First-principles data

Within r2SCAN, a (1 1 0)-oriented surface of Fe₉Si (space group I4₁/a, #88) is found to have a surface energy σ of 2.46 J/m^2.
A (1 0 0)-oriented surface of Zr₃Co₂Pd₂In₂Sb (space group I4̄m2, #119) was studied in r²SCAN+rVV10, where its surface energy σ equals 1.87 J/m^2.
Within r2SCAN, the (11-20) surface of ZrTiMn4 (space group R3m) is found to have a surface energy σ of 1.86 J/m^2.
A (1 1 3)-oriented surface of Ta₂Fe₄AlSi (space group P4/mmm, #123) was studied in r2SCAN, where its surface energy σ equals 2.66 J/m^2.
Within r2SCAN, a (2 1 0)-oriented surface of NiGaAl (space group F4̄3m, #216) (ISPIN = 1) is found to have a surface energy σ of 1.60 J/m^2.
Within r2SCAN, a (0001)-oriented surface of Zr₂Re₃Zn (space group P6₃/mmc, #194) is found to have a surface energy σ of 2.36 J/m^2.
A (1 1 1̄)-oriented surface of Cu₂GeSb₂S₆ (space group Cm, #8) was studied in r²SCAN+rVV10 (remark: may be polar), where its surface energy σ equals 0.32 J/m^2.
A (1 1 0)-oriented surface of NiIr₇ (space group Fm3̄m, #225) was studied in r2SCAN, where its surface energy σ equals 2.88 J/m^2.
The (102) surface of V3Co2NiSi3 (space group Amm2) was studied in r2SCAN, where its surface energy σ equals 2.39 J/m^2.
Within r2SCAN, a (011̄1)-oriented surface of ZrTi₃Cr₂Mn₃Fe₃ (space group P3m1, #156) is found to have a surface energy σ of 2.40 J/m^2.
The (113) surface of CrRu4Ga2Al (space group P4/mmm) was studied in r2SCAN, where its surface energy σ equals 2.42 J/m^2.
Within r2SCAN, a (0001)-oriented surface of Fe₂IrPd (space group R3̄m, #166) is found to have a surface energy σ of 1.78 J/m^2.